1. 0.25 ML O(hcp)/Ru(0001)-(2×2), surface Ru atom (bonded to O and 9 Ru, and to N of the adsorbate; 1.1 Å below the adsorbate-free surface's top heavy atom; one of 2 alike) beside reacted NF3 (split into FN (on Ru) and 2 × F (on Ru)), coverage 0.99 per nm²: r2SCAN on r2SCAN+rVV10 geometries (remark: other products may be lower) Bader charge on Ru in the ground state 0.41 e, final-state Bader charge of Ru, including the core-hole charge 0.08 e